Computed values

At the PBEsol ΔSCF on r²SCAN+rVV10 geometries level, a Cl atom (in Cl5W; bonded to W; Cl-W 2.26 Å; one of 2 alike) of reacted WCl6 (split into Cl5W (on Hf and O) and Cl (on Hf)) on pristine (1̄11) facet of m-HfO₂ (coverage = 0.76/nm2) (remark: its lab check passed, but had no case like this; other products may be lower; less sure, as electrons probably drifted into a level that the hole pulls down) shows a BE(Cl 2p3/2) relative to E_vac of the surface prior to adsorption (single-line experimental calibration) of 204.52 eV.